{"compound": "gaseous Rh(C5Me5)", "system": "name: (pentamethylcyclopentadienyl)rhodium", "method": "B2GP-PLYP-D3(BJ)//ωB97X-D3(BJ)", "remark": "not checked against measurements", "adiabatic ionisation energy [eV]": 5.42, "vertical electron affinity (VEA) [eV]": 0.57, "adiabatic EA [eV]": 0.59, "E(neutral) − E(anion) at the anion's equilibrium geometry [eV]": 0.63}
{"compound": "gaseous NiI2", "system": "name: nickel diiodide", "method": "r2SCAN-D4//ωB97X-D3(BJ)", "remark": "not checked against measurements; the ion may have a lower form", "adiabatic ionization energy (rearranged cation) [eV]": 10.09}
{"compound": "gaseous RuI2(CO)3", "system": "name: tricarbonyldiiodoruthenium", "method": "PBE0-D3(BJ)//ωB97X-D3(BJ)", "remark": "not checked against measurements", "adiabatic ionization energy (rearranged cation) [eV]": 8.14, "adiabatic EA [eV]": 2.97}
{"compound": "gaseous In(NEt2)", "system": "name: (diethylamido)indium", "method": "ωB97M-V//ωB97X-D3(BJ)", "remark": "not checked against measurements", "adiabatic ionisation energy [eV]": 6.74}
{"compound": "gaseous CH3NCHCH3", "method": "ωB97M-V//ωB97X-D3(BJ)", "remark": "not checked against measurements", "adiabatic ionisation energy [eV]": 8.68}
{"compound": "gaseous BiMe2", "system": "name: dimethylbismuth", "method": "ωB97M-V//ωB97X-D3(BJ)", "adiabatic ionisation energy [eV]": 7.14}
{"compound": "gaseous Nb(SiH3)F3", "system": "name: trifluoro(silyl)niobium", "method": "ωB97M-V//ωB97X-D3(BJ)", "remark": "not checked against measurements; a ground state's spin is unsure", "adiabatic ionisation energy [eV]": 7.88}
{"compound": "gaseous TeCl(OiPr)", "system": "name: chloro(isopropoxo)tellurium", "method": "PBE0-D3(BJ)//ωB97X-D3(BJ)", "remark": "not checked against measurements; the ion is at best metastable", "adiabatic ionisation energy [eV]": 8.03}
{"compound": "gaseous Zn(NHtBu)", "system": "name: (tert-butylamido)zinc", "method": "CCSD(T)//ωB97X-D3(BJ)", "remark": "not checked against measurements; the ion is at best metastable", "adiabatic ionisation energy [eV]": 7.30}
{"compound": "gaseous c-C4H2F4", "system": "name: 3,3,4,4-tetrafluorocyclobutene", "method": "B2GP-PLYP-D3(BJ)//ωB97X-D3(BJ)", "remark": "not checked against measurements", "adiabatic ionization energy (rearranged cation) [eV]": 10.44, "E(neutral) − E(anion) at the anion's equilibrium geometry [eV]": 0.80}
{"compound": "gaseous C6H5S (SMILES [S]c1ccccc1)", "method": "ωB97M-V//ωB97X-D3(BJ)", "remark": "not checked against measurements; a ground state's spin is unsure", "adiabatic ionisation energy [eV]": 8.41}
{"compound": "gaseous MoCpCl(CO)", "system": "name: carbonylchloro(cyclopentadienyl)molybdenum", "method": "ωB97M-V//ωB97X-D3(BJ)", "remark": "not checked against measurements; a ground state's spin is unsure", "adiabatic ionisation energy [eV]": 6.90}
{"compound": "gaseous CrBr3", "system": "name: chromium tribromide", "method": "B2GP-PLYP-D3(BJ)//ωB97X-D3(BJ)", "remark": "not checked against measurements; a ground state's spin is unsure", "adiabatic ionisation energy [eV]": 10.08}
{"compound": "gaseous Ta(GeH3)Cl3", "system": "name: trichloro(germyl)tantalum", "method": "ωB97M-V//ωB97X-D3(BJ)", "remark": "not checked against measurements", "adiabatic ionisation energy [eV]": 7.17}
{"compound": "gaseous NiCl(NH2)", "system": "name: amidochloronickel", "method": "B2GP-PLYP-D3(BJ)//ωB97X-D3(BJ)", "remark": "not checked against measurements; a ground state's spin is unsure", "adiabatic ionisation energy [eV]": 9.48}
{"compound": "gaseous CF2Br", "system": "name: bromodifluoromethyl radical", "method": "PBE0-D3(BJ)//ωB97X-D3(BJ)", "adiabatic ionisation energy [eV]": 8.41}
{"compound": "gaseous SiCl3", "system": "name: silicon trichloride", "method": "B2GP-PLYP-D3(BJ)//ωB97X-D3(BJ)", "adiabatic ionisation energy [eV]": 7.83, "adiabatic EA [eV]": 2.85}
{"compound": "gaseous V(SiH3)Cl3", "system": "name: trichloro(silyl)vanadium", "method": "CCSD(T)//ωB97X-D3(BJ)", "remark": "not checked against measurements", "adiabatic ionization energy (rearranged cation) [eV]": 7.67, "vertical electron affinity (VEA) [eV]": 2.83, "adiabatic EA [eV]": 3.41}
{"compound": "gaseous nBuSH", "system": "name: 1-butanethiol", "method": "r2SCAN-D4//ωB97X-D3(BJ)", "adiabatic ionisation energy [eV]": 8.63}
{"compound": "gaseous Sn(CH2SiMe3)Cl3", "system": "name: trichloro(trimethylsilylmethyl)tin", "method": "ωB97M-V//ωB97X-D3(BJ)", "remark": "not checked against measurements; the ion is at best metastable", "adiabatic ionisation energy [eV]": 9.56}
{"compound": "gaseous SiH2FBr", "system": "name: bromofluorosilane", "method": "r2SCAN-D4//ωB97X-D3(BJ)", "adiabatic ionisation energy [eV]": 10.77}
{"compound": "gaseous InCl(OiPr)", "system": "name: chloro(isopropoxo)indium", "method": "ωB97M-V//ωB97X-D3(BJ)", "remark": "not checked against measurements; the ion is at best metastable", "adiabatic ionisation energy [eV]": 7.46}
{"compound": "gaseous Ta(tBu)F3", "system": "name: (tert-butyl)trifluorotantalum", "method": "ωB97M-V//ωB97X-D3(BJ)", "remark": "not checked against measurements", "adiabatic ionization energy (rearranged cation) [eV]": 6.51}
{"compound": "gaseous Mo(iPr)F5", "system": "name: pentafluoro(isopropyl)molybdenum", "method": "r2SCAN-D4//ωB97X-D3(BJ)", "remark": "not checked against measurements; DFT may falsely share the charge between the ion's pieces", "adiabatic IE to a weakly bound cationic complex of fragments [eV]": 8.13}